DFT results

DFT-PBE run on LiNa2O4Sb(11-20) (P-6m2, no. 187), film thickness 9.0 Å finished: work function = 4.6 eV
DFT-PBEsol run on AlPt(110) (P4/mmm, no. 123), film thickness 13.7 Å finished: work function = 4.9 eV
PBEsol+D3(BJ) run on Te, (0001) thin film, ~14 Å thick finished: work function = 4.7 eV
DFT-PBEsol run on CuGaOS(11-20) (P3m1, no. 156), film thickness 6.9 Å (remark: doubtful) finished: work function = 5.1 eV
DFT (LDA) run on PW(11-20) (P-6m2, no. 187), film thickness 11.2 Å finished: work function = 4.9 eV
DFT-PBE run on FeSi-type GeRu(001), film thickness 7.2 Å finished: work function = 4.6 eV
DFT-PBE run on MoTaW(010) (Cmmm, no. 65), film thickness 6.8 Å finished: work function = 4.7 eV
DFT-PBE run on AlPd, (001) thin film, ca. 7 Å thick, outermost aluminum exchanged for germanium finished: work function = 4.4 eV
DFT-PBEsol run on GaS, Si dopant on a Ga site in a sheet, substituted fraction x = 1/18 (remark: doubtful) finished: work function = 4.0 eV
DFT (r2SCAN) run on PbTi3, (0001) thin film, ca. 10 Å thick, outermost lead exchanged for tin (remark: doubtful) finished: work function = 4.2 eV
DFT (LDA) run on PtCu2 (I4/mmm), (100) surface, 6.9 Å film finished: work function = 5.0 eV
RPBE run on Ge2Pt(010) (Pnnm, no. 58), film thickness 12.4 Å finished: work function = 4.3 eV